Calculated properties

r2SCAN+rVV10 predicts that I4/mmm OsAl2(001) on P63/mmc CuScO2(10-10) has a work per unit area to separate the interface into two free surfaces of 1.89 J m⁻², a shortest distance across the interface of 1.79 Å and an interfacial dipole of -0.30 eV.
r2SCAN+rVV10 predicts that La(111) on a BaF2(111) substrate (remark: this method failed a lab check: a work of adhesion's change between two substrates) has a reversible work per unit area to separate the interface into two free surfaces of 0.62 J m⁻², a W_adh (upper limit 2 × metal surface energy) of 0.62 J m⁻² and a contact angle (CA) of 106 deg.